Relaxed structures from a DFT study of these cases:
- an O vacancy with added 2 H near the interface of monoclinic HfO2(001) on amorphous SiO2
- an O vacancy near the interface of monoclinic HfO2(001) on amorphous SiO2

They can include metastable forms and reference structures, such as a clean host or a free molecule. Learned potentials proposed many of the starting structures, and made any amorphous part.

A periodic cell (H2Hf50O177Si39, charge +2), relaxed in r2SCAN:
268
Lattice="11.4649 0 0 0.1224 11.5557 0 0 0 26.6217" pbc="T T T"
O 10.494 1.785 0.108
O 0.512 4.04 0.057
O 2.887 8.601 0.087
O 7.934 8.796 0.104
O 3.454 11.286 0.092
O 1.172 6.691 0.187
O 6.168 4.133 0.304
O 2.784 2.266 0.505
O 9.627 5.273 0.509
O 0.596 9.272 0.507
O 7.457 0.208 0.626
O 5.466 6.983 0.742
Hf 5.681 11.369 0.707
Hf 3.56 6.747 0.948
Hf 10.003 8.979 0.972
Hf 0.785 2.195 1.223
Hf 7.773 4.449 1.254
Hf 9.127 0.744 1.405
Hf 4.742 3.16 1.391
Hf 2.417 10.059 1.548
Hf 0.14 5.549 1.579
Hf 6.833 7.947 1.681
O 1.206 0.276 1.778
O 8.318 2.642 1.819
O 3.628 4.866 1.753
O 5.876 9.691 1.903
O 10.637 7.314 1.996
O 5.487 1.411 2.368
O 10.143 10.65 2.398
O 0.927 3.737 2.544
O 7.757 6.126 2.471
O 3.307 8.315 2.572
O 10.828 1.708 2.746
O 8.625 8.63 2.725
O 6.305 3.981 2.829
O 1.687 6.238 2.815
O 3.877 10.928 2.776
O 3.555 2.814 3.23
O 10.333 5.074 3.225
O 8.15 0.513 3.292
O 1.261 9.696 3.271
O 5.894 7.537 3.498
Hf 7.159 2.253 3.689
Hf 2.637 4.583 3.693
Hf 9.509 6.932 3.709
Hf 0.351 11.517 3.651
Hf 4.853 9.311 3.753
Hf 3.99 1.015 4.027
Hf 10.881 3.316 4.15
Hf 1.791 7.896 4.129
Hf 8.683 10.261 4.099
Hf 6.332 5.65 4.176
O 1.956 0.737 4.42
O 8.875 2.994 4.511
O 4.336 5.352 4.488
O 6.673 9.979 4.478
O 11.244 7.525 4.563
O 5.883 1.27 5.043
O 1.33 3.597 5.104
O 8.236 5.89 5.122
O 10.566 10.509 5.051
O 3.672 8.204 5.181
O 11.172 1.429 5.345
O 6.618 3.737 5.389
O 2.08 6.044 5.415
O 8.965 8.349 5.383
O 4.391 10.684 5.36
O 3.615 2.011 5.905
O 1.386 8.945 5.924
O 8.301 11.263 5.937
O 10.52 4.351 5.96
O 5.976 6.559 6.067
Hf 1.617 1.694 6.281
Hf 8.505 4.014 6.332
Hf 10.874 8.591 6.338
Hf 6.301 10.922 6.303
Hf 3.947 6.323 6.381
Hf 9.93 0.377 6.705
Hf 5.34 2.701 6.711
Hf 0.796 5.03 6.774
Hf 7.721 7.315 6.788
Hf 3.132 9.612 6.755
O 9.009 2.202 7.143
O 4.386 4.488 7.139
O 6.74 9.09 7.138
O 2.179 11.413 7.073
O 11.336 6.819 7.231
O 6.241 1.012 7.671
O 1.681 3.318 7.719
O 10.909 10.245 7.656
O 8.604 5.62 7.771
O 4.037 7.914 7.822
O 0.133 1.253 7.965
O 7.052 3.586 7.989
O 2.467 5.893 8.04
O 9.377 8.161 8.046
O 4.806 10.483 7.956
O 8.847 0.046 8.527
O 4.287 2.374 8.547
O 2.022 9.254 8.513
O 11.189 4.672 8.633
O 6.683 6.99 8.708
Hf 7.941 1.833 8.897
Hf 3.326 4.154 8.938
Hf 1.122 11.072 8.889
Hf 5.697 8.771 8.967
Hf 10.276 6.483 9.058
Hf 4.732 0.553 9.3
Hf 0.187 2.852 9.365
Hf 7.181 5.159 9.393
Hf 9.398 9.804 9.351
Hf 2.525 7.524 9.473
O 2.739 0.189 9.734
O 5.15 4.803 9.829
O 7.423 9.488 9.759
O 9.677 2.401 9.89
O 0.559 7.09 9.923
O 11.273 10.088 10.222
O 6.617 0.804 10.264
O 2.052 3.119 10.319
O 9.018 5.338 10.389
O 7.372 3.259 10.534
O 4.442 7.668 10.525
O 5.166 10.194 10.536
O 0.491 0.962 10.563
O 2.856 5.529 10.608
O 9.707 7.892 10.749
O 4.351 1.583 11.115
O 2.123 8.879 11.097
O 8.988 10.938 11.147
O 11.306 3.854 11.287
Hf 2.339 1.219 11.542
Hf 4.812 5.81 11.519
O 6.788 6.081 11.516
Hf 9.248 3.601 11.585
Hf 7.085 10.429 11.617
Hf 0.118 8.296 11.677
Hf 6.175 2.167 11.789
Hf 10.761 11.54 11.833
Hf 3.822 9.535 11.945
Hf 1.593 4.573 11.996
Hf 8.46 7.022 12.374
O 7.558 8.733 12.421
O 5.045 3.824 12.49
O 1.483 6.911 12.516
O 3.029 11.191 12.471
O 11.027 9.854 12.742
O 9.669 1.654 12.805
O 7.24 0.664 12.895
O 2.589 2.928 12.894
O 7.64 3.075 13.056
O 9.434 4.914 13.086
O 5.493 10.527 13.091
O 0.691 0.676 13.188
O 3.442 5.583 13.22
O 10.536 7.087 13.194
O 3.784 8.148 13.425
Si 2.718 6.982 13.513
Si 4.062 3.087 13.57
O 4.805 1.595 13.705
Si 8.28 1.705 13.652
O 0.605 4.861 13.693
Si 10.653 5.585 13.911
Si 5.069 0.024 14.272
O 1.533 9.785 14.327
O 8.163 6.894 14.389
Si 0.81 11.298 14.488
O 4.012 3.694 15.041
O 3.968 10.999 15.123
O 10.768 11.065 15.097
O 2.033 7.27 15.158
O 8.238 1.664 15.281
O 6.188 0.186 15.421
O 10.482 5.372 15.523
H 1.488 6.56 15.564
Si 1.502 8.862 15.635
O 8.92 9.161 15.568
O 1.536 0.352 15.758
Si 8.319 7.652 15.772
O 11.458 8.713 16.128
Si 10.273 9.864 16.066
Si 6.944 1.337 16.242
Si 2.938 11.084 16.333
O 6.022 2.676 16.45
Si 4.65 3.519 16.5
O 6.858 7.726 16.475
O 2.497 9.53 16.71
O 4.922 5.056 17.015
Si 10.381 5.855 17.049
O 9.225 6.979 16.987
O 3.498 2.896 17.43
O 0.425 6.418 17.436
O 10.103 10.446 17.542
O 3.424 0.258 17.625
O 7.265 0.772 17.723
O 4.661 7.692 17.725
Si 6.192 8.318 17.786
O 6.426 9.885 17.851
Si 4.287 6.159 17.964
O 10.093 4.754 18.235
Si 3.073 1.657 18.377
O 2.785 5.936 18.383
O 1.503 1.686 18.709
Si 7.053 11.098 18.745
Si 1.274 6.378 18.825
Si 10.032 10.64 19.134
O 6.718 7.7 19.219
H 5.122 5.736 19.254
O 10.721 0.418 19.517
O 1.343 7.801 19.536
O 8.444 10.717 19.492
O 3.995 1.778 19.683
Si 10.74 4.419 19.716
O 0.66 5.265 19.798
O 5.88 11.357 19.816
Si 0.399 1.489 19.889
O 10.75 9.404 19.899
O 11.07 2.883 20.001
Si 6.248 6.489 20.126
O 7.35 5.375 20.299
O 1.813 10.184 20.439
Si 0.738 8.965 20.48
Si 4.815 0.793 20.673
O 9.78 4.885 20.928
O 1.197 1.043 21.241
O 5.314 6.748 21.39
O 5.891 1.686 21.467
O 3.678 0.019 21.554
Si 8.326 4.982 21.576
Si 2.196 11.263 21.611
O 5.231 4.15 21.933
O 0.591 8.47 22.014
O 7.757 3.574 22.162
Si 6.257 2.956 22.372
Si 4.981 5.625 22.559
O 8.232 6.223 22.625
O 1.716 10.596 23.024
O 3.498 5.754 23.089
Si 0.754 9.304 23.403
O 5.984 5.823 23.794
O 6.055 2.429 23.886
O 10.767 9.759 23.919
Si 7.372 6.605 23.98
O 7.07 8.155 24.246
O 10.134 0.645 24.32
O 11.206 2.938 24.418
O 1.7 4.598 24.373
O 8.276 10.368 24.491
O 3.535 1.39 24.587
Si 3.197 5.117 24.574
O 1.347 8.373 24.581
O 10.708 5.464 24.74
Si 9.807 10.712 24.793
Si 4.811 2.384 24.907
O 4.163 3.855 24.906
Si 0.31 4.306 25.069
Si 11.086 1.559 25.207
O 8.15 5.993 25.253
Si 7.261 9.392 25.306
O 1.128 1.027 25.662
O 3.451 6.182 25.697
O 5.931 10.176 25.726
Si 9.684 6.184 25.76
Si 2.76 1.053 25.978
O 10.138 7.694 25.987
Si 1.386 8.177 26.185
O 5.23 1.798 26.373
O 9.98 10.713 26.409

A periodic cell (H2Hf50O177Si39, charge +1, net moment 1 μB), relaxed in r2SCAN:
268
Lattice="11.4649 0 0 0.1224 11.5557 0 0 0 26.6217" pbc="T T T"
O 10.479 1.827 0.104
O 0.515 4.071 0.057
O 2.878 8.636 0.075
O 7.922 8.839 0.117
O 3.443 11.315 0.083
O 1.188 6.709 0.182
O 6.116 4.154 0.293
O 2.76 2.298 0.493
O 9.607 5.264 0.542
O 0.573 9.286 0.499
O 7.436 0.246 0.608
O 5.457 7.005 0.739
Hf 5.663 11.395 0.699
Hf 3.548 6.774 0.929
Hf 9.984 9.002 0.976
Hf 0.763 2.22 1.231
Hf 7.723 4.475 1.247
Hf 9.105 0.775 1.405
Hf 4.706 3.178 1.392
Hf 2.402 10.086 1.55
Hf 0.128 5.574 1.589
O 3.594 4.894 1.73
Hf 6.816 7.974 1.689
O 1.189 0.304 1.772
O 8.289 2.673 1.805
O 5.851 9.719 1.885
O 10.624 7.338 1.988
O 5.457 1.428 2.35
O 10.121 10.675 2.394
O 0.907 3.759 2.547
O 7.736 6.148 2.469
O 3.289 8.334 2.551
O 10.805 1.734 2.743
O 8.611 8.653 2.719
O 6.277 4.005 2.823
O 1.664 6.263 2.817
O 3.852 10.954 2.771
O 3.536 2.847 3.228
O 10.332 5.11 3.238
O 8.13 0.546 3.28
O 1.246 9.726 3.264
O 5.881 7.571 3.496
Hf 7.144 2.286 3.693
Hf 2.613 4.615 3.701
Hf 9.493 6.96 3.716
Hf 0.334 11.549 3.658
Hf 4.834 9.344 3.751
Hf 3.968 1.045 4.032
Hf 1.772 7.924 4.129
Hf 8.665 10.29 4.101
Hf 10.859 3.344 4.164
Hf 6.316 5.677 4.182
O 1.936 0.776 4.411
O 8.853 3.031 4.504
O 4.318 5.383 4.471
O 6.652 10.021 4.455
O 11.226 7.56 4.554
O 5.864 1.308 5.031
O 10.55 10.545 5.044
O 1.315 3.631 5.106
O 8.225 5.922 5.12
O 3.65 8.243 5.155
O 11.154 1.464 5.342
O 4.373 10.722 5.346
O 6.602 3.775 5.389
O 2.063 6.074 5.411
O 8.949 8.383 5.37
O 3.598 2.04 5.907
O 1.367 8.97 5.918
O 8.283 11.293 5.926
O 10.502 4.37 5.967
O 5.959 6.584 6.055
Hf 1.595 1.732 6.295
Hf 10.853 8.62 6.342
Hf 6.282 10.958 6.301
Hf 8.482 4.049 6.355
Hf 3.928 6.352 6.379
Hf 9.908 0.412 6.715
Hf 5.321 2.742 6.723
Hf 3.111 9.65 6.746
Hf 0.779 5.056 6.792
Hf 7.705 7.343 6.792
O 8.975 2.232 7.132
O 4.37 4.527 7.139
O 6.718 9.119 7.099
O 2.152 11.447 7.052
O 11.314 6.847 7.219
O 10.889 10.274 7.645
O 6.219 1.044 7.66
O 1.666 3.346 7.725
O 8.585 5.646 7.776
O 4.012 7.952 7.767
O 4.787 10.52 7.938
O 0.109 1.287 7.96
O 7.025 3.623 8.003
O 2.451 5.918 8.036
O 9.357 8.193 8.027
O 8.832 0.082 8.522
O 2.017 9.3 8.507
O 4.29 2.427 8.557
O 11.171 4.706 8.634
O 6.678 7.033 8.688
Hf 7.921 1.873 8.912
Hf 5.677 8.807 8.947
Hf 1.109 11.117 8.891
Hf 3.331 4.207 8.977
Hf 10.243 6.514 9.061
Hf 4.713 0.593 9.302
Hf 0.177 2.888 9.387
Hf 7.12 5.205 9.44
Hf 9.389 9.833 9.353
Hf 2.508 7.556 9.45
O 2.721 0.249 9.701
O 7.401 9.538 9.726
O 9.651 2.442 9.872
O 5.112 4.891 9.856
O 0.537 7.126 9.893
O 11.27 10.13 10.205
O 6.602 0.844 10.26
O 2.05 3.164 10.334
O 8.982 5.395 10.421
O 4.44 7.731 10.398
O 5.149 10.231 10.52
O 0.482 0.996 10.563
O 7.351 3.296 10.552
O 2.845 5.591 10.62
O 9.697 7.931 10.716
O 4.337 1.602 11.111
O 2.121 8.866 11.101
O 8.978 10.96 11.137
O 11.274 3.861 11.274
O 6.73 6.123 11.513
Hf 2.333 1.228 11.57
Hf 9.235 3.622 11.606
Hf 4.729 5.923 11.611
Hf 7.072 10.458 11.609
Hf 0.127 8.27 11.684
Hf 6.147 2.201 11.81
Hf 10.762 11.54 11.832
Hf 3.855 9.488 11.907
Hf 1.582 4.583 12.036
Hf 8.446 7.028 12.335
O 7.541 8.751 12.373
O 3.027 11.156 12.397
O 5.038 3.866 12.484
O 1.48 6.858 12.491
O 11.006 9.841 12.711
O 9.651 1.658 12.793
O 7.22 0.667 12.888
O 2.587 2.912 12.928
O 3.991 7.753 13.03
O 7.624 3.072 13.079
O 9.39 4.931 13.102
O 10.523 7.077 13.142
O 5.463 10.527 13.09
O 0.698 0.692 13.168
O 3.307 5.411 13.26
Si 2.698 6.894 13.549
Si 4.056 3.165 13.603
O 4.784 1.625 13.694
Si 8.267 1.695 13.652
O 0.517 4.795 13.67
Si 10.625 5.602 13.927
Si 5.029 0.047 14.262
O 8.162 6.92 14.333
O 1.564 9.843 14.262
Si 0.822 11.319 14.478
O 2.169 7.385 15.004
O 4.145 3.733 15.087
O 3.938 10.991 15.108
O 10.766 11.072 15.051
O 8.241 1.623 15.278
O 6.151 0.202 15.409
O 10.461 5.442 15.54
Si 1.517 8.785 15.494
O 8.879 9.188 15.541
Si 8.258 7.681 15.722
O 1.529 0.383 15.751
O 11.432 8.651 15.915
Si 10.293 9.823 15.979
Si 6.948 1.31 16.248
O 6.746 7.754 16.304
Si 2.889 11.039 16.317
O 6.083 2.662 16.529
Si 4.713 3.522 16.582
O 2.393 9.514 16.663
O 9.109 6.999 16.969
Si 10.323 5.928 17.064
Si 3.88 6.251 17.233
O 4.947 4.991 17.251
O 3.51 2.787 17.368
O 10.206 10.361 17.488
O 3.396 0.159 17.634
O 0.273 6.569 17.576
O 7.28 0.678 17.703
O 4.566 7.672 17.698
Si 6.082 8.241 17.662
O 6.351 9.813 17.818
O 10.036 4.767 18.214
Si 3.084 1.586 18.343
O 2.755 5.943 18.383
O 1.515 1.638 18.697
Si 7.048 10.988 18.692
Si 1.257 6.353 18.837
O 6.723 7.556 18.998
Si 10.059 10.549 19.067
O 8.458 10.574 19.402
O 10.721 0.335 19.497
O 4.031 1.705 19.642
Si 10.716 4.374 19.66
O 1.407 7.705 19.696
Si 0.381 1.441 19.839
O 0.649 5.186 19.773
O 5.921 11.268 19.824
O 11.018 2.819 19.909
O 10.767 9.321 19.864
Si 6.685 7.059 20.48
Si 0.739 8.92 20.501
O 1.811 10.145 20.455
Si 4.841 0.728 20.636
O 7.334 5.615 20.623
H 4.232 6.88 20.574
O 9.775 4.804 20.913
O 5.044 6.601 21.032
O 1.179 1.022 21.213
O 5.925 1.613 21.448
H 7.073 8.074 21.451
O 3.805 11.544 21.534
Si 2.191 11.256 21.593
Si 8.4 4.983 21.689
O 5.18 4.04 21.885
O 0.542 8.493 22.053
O 7.739 3.571 22.183
Si 6.262 2.894 22.341
Si 4.931 5.521 22.411
O 8.518 6.137 22.841
O 3.498 5.761 23.02
O 1.718 10.614 23.027
O 6.063 5.967 23.433
Si 0.74 9.34 23.419
O 6.034 2.404 23.865
Si 7.441 6.611 23.986
O 10.766 9.81 23.952
O 10.103 0.695 24.328
O 7.12 8.155 24.262
O 11.248 2.961 24.411
O 1.677 4.701 24.371
Si 3.194 5.166 24.539
O 8.264 10.399 24.49
O 3.492 1.434 24.575
O 1.332 8.392 24.584
O 4.173 3.9 24.813
O 10.642 5.451 24.767
Si 9.79 10.759 24.805
Si 4.786 2.408 24.882
Si 0.301 4.343 25.076
Si 11.08 1.591 25.209
Si 7.261 9.416 25.314
O 8.047 5.976 25.352
O 3.496 6.237 25.643
O 1.107 1.028 25.663
O 5.918 10.188 25.71
Si 9.625 6.171 25.796
Si 2.738 1.079 25.975
O 10.079 7.683 25.997
Si 1.38 8.202 26.186
O 5.194 1.829 26.352
O 9.96 10.751 26.419

A periodic cell (H2Hf50O177Si39, charge +4), relaxed in r2SCAN:
268
Lattice="11.4649 0 0 0.1224 11.5557 0 0 0 26.6217" pbc="T T T"
O 6.671 6.73 0.027
O 10.503 1.9 0.123
O 0.483 4.165 0.132
O 2.834 8.669 0.092
O 7.974 9.11 0.146
O 3.411 11.405 0.126
O 1.18 6.804 0.25
O 6.124 4.154 0.318
O 9.535 5.448 0.369
O 2.784 2.404 0.52
O 0.582 9.418 0.538
O 7.411 0.256 0.831
Hf 5.6 11.476 0.869
Hf 9.982 9.147 0.983
Hf 7.718 4.588 1.236
Hf 3.058 6.793 1.165
Hf 0.773 2.287 1.263
Hf 9.107 0.88 1.445
Hf 4.711 3.245 1.442
Hf 2.386 10.177 1.547
Hf 11.416 5.607 1.621
Hf 6.936 7.976 1.622
O 1.192 0.375 1.812
O 8.307 2.783 1.82
O 3.644 4.987 1.85
O 5.738 9.57 1.754
O 10.56 7.413 2.014
O 5.451 1.522 2.43
O 10.112 10.737 2.425
O 7.755 6.193 2.547
O 0.857 3.837 2.592
O 3.204 8.376 2.562
O 8.533 8.71 2.706
O 3.942 10.995 2.738
O 10.803 1.789 2.769
O 6.26 4.074 2.834
O 1.638 6.318 2.763
O 10.258 5.151 3.243
O 5.702 7.464 3.228
O 3.481 2.874 3.267
O 1.262 9.801 3.314
O 8.174 0.646 3.369
Hf 0.194 0.047 3.696
Hf 7.129 2.359 3.722
Hf 4.827 9.321 3.707
Hf 2.581 4.628 3.752
Hf 9.44 7.021 3.753
Hf 3.955 1.077 4.08
Hf 8.643 10.358 4.117
Hf 10.837 3.372 4.204
Hf 6.273 5.705 4.189
Hf 1.717 7.99 4.19
O 1.928 0.803 4.445
O 6.619 10.015 4.407
O 8.838 3.101 4.531
O 4.282 5.374 4.533
O 11.196 7.602 4.575
O 5.853 1.34 5.062
O 3.622 8.271 5.15
O 10.53 10.577 5.074
O 1.291 3.65 5.152
O 8.179 5.97 5.152
O 4.345 10.729 5.343
O 11.129 1.5 5.363
O 6.575 3.811 5.403
O 2.016 6.105 5.419
O 8.909 8.427 5.366
O 3.582 2.052 5.957
O 10.478 4.407 6.003
O 5.904 6.696 6.003
O 1.343 8.963 6.002
O 8.247 11.291 5.953
Hf 1.573 1.755 6.328
Hf 6.239 10.987 6.305
Hf 8.456 4.091 6.375
Hf 3.892 6.387 6.393
Hf 10.803 8.651 6.374
Hf 9.873 0.445 6.737
Hf 5.314 2.767 6.748
Hf 0.75 5.084 6.834
Hf 7.659 7.386 6.803
Hf 3.103 9.684 6.776
O 8.935 2.261 7.146
O 6.658 9.152 7.102
O 2.092 11.446 7.064
O 4.359 4.567 7.166
O 11.251 6.857 7.225
O 6.195 1.058 7.679
O 10.863 10.302 7.68
O 1.645 3.364 7.76
O 8.535 5.687 7.785
O 3.976 7.978 7.792
O 4.747 10.561 7.945
O 0.07 1.325 7.981
O 6.989 3.649 8.018
O 9.307 8.237 8.021
O 2.415 5.947 8.074
O 8.825 0.13 8.55
O 4.297 2.466 8.596
O 11.17 4.734 8.712
O 6.62 7.061 8.694
O 2.07 9.365 8.657
Hf 7.888 1.904 8.929
Hf 1.066 11.143 8.913
Hf 3.317 4.221 8.971
Hf 5.623 8.838 8.955
Hf 10.179 6.536 9.066
Hf 4.663 0.613 9.323
Hf 0.15 2.887 9.42
Hf 7.066 5.228 9.448
Hf 9.35 9.863 9.367
Hf 2.424 7.559 9.501
O 2.669 0.371 9.664
O 7.345 9.623 9.692
O 9.622 2.498 9.902
O 5.044 4.923 9.895
O 0.455 7.226 9.866
O 11.256 10.102 10.239
O 6.552 0.885 10.28
O 2.056 3.168 10.356
O 8.941 5.383 10.386
O 4.387 7.745 10.484
O 5.056 10.221 10.535
O 0.449 0.995 10.576
O 7.311 3.324 10.57
O 2.764 5.605 10.683
O 9.602 7.958 10.704
O 8.938 10.993 11.147
O 4.302 1.58 11.189
O 11.306 3.706 11.434
O 2.073 8.483 11.41
O 6.664 6.12 11.494
Hf 2.301 1.177 11.604
Hf 9.224 3.674 11.63
Hf 6.994 10.558 11.561
Hf 4.671 5.96 11.658
Hf 11.46 8.34 11.69
Hf 6.108 2.27 11.823
Hf 10.588 0.061 11.854
Hf 1.652 4.503 11.971
Hf 3.872 9.351 12.001
O 2.872 10.985 12.213
Hf 8.262 7.132 12.339
O 7.357 8.82 12.317
O 4.954 3.892 12.539
O 0.56 6.08 12.579
O 10.972 9.933 12.713
O 9.612 1.687 12.831
O 7.152 0.748 12.894
O 2.534 2.895 13.037
O 9.523 5.139 12.982
O 7.644 3.158 13.102
O 5.395 10.57 13.053
O 0.661 0.734 13.226
O 4.262 7.658 13.242
O 3.153 5.471 13.306
O 10.217 7.529 13.288
Si 10.74 6.017 13.58
Si 8.224 1.744 13.672
Si 4.025 3.14 13.672
O 4.76 1.633 13.765
O 1.475 9.893 14.242
Si 5.005 0.04 14.271
Si 3.353 6.764 14.282
O 7.772 6.895 14.267
Si 0.721 11.333 14.523
O 1.936 7.412 14.705
O 3.848 10.987 15.001
O 4.176 3.764 15.138
O 11.139 5.464 15.056
O 10.658 11.055 15.083
O 8.185 1.603 15.289
O 6.116 0.107 15.434
Si 1.433 8.77 15.399
O 8.823 9.017 15.517
O 4.07 6.503 15.714
Si 8.234 7.497 15.663
O 1.456 0.302 15.828
O 11.38 8.646 15.896
Si 10.192 9.754 15.956
Si 6.935 1.202 16.274
Si 2.857 10.936 16.261
O 9.284 6.554 16.491
O 6.056 2.538 16.599
Si 4.695 3.397 16.623
Si 10.65 5.722 16.589
O 2.43 9.375 16.551
O 6.973 7.503 16.696
O 3.445 2.652 17.301
Si 4.116 6.188 17.293
O 5.01 4.795 17.447
O 0.32 6.561 17.387
O 10.457 4.354 17.498
O 10.017 10.225 17.478
O 3.465 0.007 17.555
O 7.308 0.57 17.715
Si 6.289 8.127 17.974
O 6.369 9.713 17.966
O 2.729 5.922 18.062
O 4.846 7.391 18.114
Si 3.063 1.413 18.255
O 1.493 1.367 18.551
Si 1.262 6.274 18.659
H 6.264 4.704 18.831
Si 7.068 10.941 18.776
Si 10.795 4.094 19.077
Si 10.009 10.38 19.067
O 6.988 7.677 19.436
O 10.715 0.138 19.468
O 0.59 5.031 19.467
O 8.444 10.502 19.508
O 3.953 1.599 19.58
Si 0.386 1.238 19.717
O 11.062 2.641 19.665
O 6.733 4.963 19.671
O 1.363 7.51 19.678
O 10.714 9.11 19.793
O 9.407 4.478 19.893
O 5.969 11.323 19.893
Si 6.76 6.496 20.426
O 1.726 9.979 20.398
Si 0.676 8.737 20.47
Si 4.719 0.648 20.63
Si 8.121 4.447 20.772
O 1.17 0.905 21.109
H 4.702 7.348 21.224
O 7.864 5.929 21.447
O 5.39 6.69 21.423
O 3.73 11.344 21.439
Si 2.118 11.108 21.51
O 5.539 1.636 21.591
O 7.688 3.2 21.666
O 0.462 8.389 22.045
O 5.409 4.218 22.117
Si 6.225 2.819 22.368
Si 5.134 5.602 22.855
O 1.656 10.534 22.962
O 3.65 5.908 23.294
Si 0.657 9.298 23.377
O 6.199 2.407 23.928
O 10.711 9.841 23.915
O 6.156 5.972 23.981
O 10.177 0.774 24.309
O 11.251 3.089 24.458
O 8.257 10.547 24.474
O 3.587 1.514 24.615
O 1.875 4.634 24.578
O 1.277 8.413 24.585
O 6.74 8.404 24.57
Si 3.349 5.198 24.776
O 10.943 5.668 24.756
O 8.456 6.359 24.757
Si 9.805 10.851 24.782
O 4.375 3.943 24.859
Si 4.923 2.421 24.951
Si 6.964 6.888 25.048
Si 0.404 4.421 25.133
Si 11.106 1.689 25.221
Si 7.204 9.732 25.398
Si 9.794 6.387 25.631
O 1.148 1.162 25.674
O 5.906 10.577 25.75
Si 2.776 1.186 25.99
O 3.65 6.187 25.972
O 10.269 7.863 26.022
Si 1.307 8.315 26.184
O 5.237 1.86 26.445
O 9.98 10.867 26.402
